Simulation summary

r²SCAN run on monoclinic TiCaF5 [C2/c], Cl replacing F (Cl(F)) (site 1 of 3), 1-in-20 replacement finished: cell length a = 9.143 Å, lattice parameter b = 6.626 Å, lattice parameter c = 8.054 Å, average distance from the dopant site to its 2 nearest neighbors = 2.443 Å, per-atom volume change ΔV/V0 = 5.039 %
r²SCAN run on trigonal PbLaCsF6 [P3] finished: cell length a = 6.810 Å, lattice parameter c = 3.838 Å
r²SCAN run on C14 HfMn2 [P63/mmc], Zr substituting for Hf, 1 in 12 (remark: doubtful) finished: cell length a = 5.151 Å, lattice parameter c = 8.452 Å, average distance from the dopant site to its 16 nearest neighbors = 3.090 Å, per-atom volume change ΔV/V0 = 13.73 %
HSE run on GaNbO4 [P2/c] finished: cell length a = 4.602 Å, lattice parameter b = 5.570 Å, lattice parameter c = 4.940 Å, mass density = 5.944 g cm⁻³, mean nearest-neighbour distance = 1.913 Å, angle between the a and c axes of the conventional cell = 90.65 degrees
GGA-PBEsol run on YbZnSn, (11-20) film, about 9 Å thick finished: cell length a = 7.188 Å, lattice parameter b = 7.964 Å, mean nearest-neighbour distance = 2.791 Å, thickness d from the bottommost to the topmost atom = 7.181 Å
r²SCAN run on orthorhombic Ag2Ca [Imma], Y replacing Ca (Y(Ca)), 1-in-8 replacement finished: cell length a = 4.635 Å, lattice parameter b = 7.238 Å, lattice parameter c = 8.184 Å, average distance from the dopant site to its 16 nearest neighbors = 3.426 Å, per-atom volume change ΔV/V0 = -0.745 %
GGA-PBEsol run on tetragonal Al2Fe3Ti [P4/mmm] finished: cell length a = 2.884 Å, lattice parameter c = 8.544 Å
GGA-PBEsol run on tetragonal PtCo6Rh [P4/mmm], Pd replacing Pt (Pd(Pt)), 1-in-4 replacement finished: cell length a = 3.594 Å, lattice parameter c = 7.154 Å, average distance from the dopant site to its 12 nearest neighbors = 2.543 Å, per-atom volume change ΔV/V0 = -0.093 %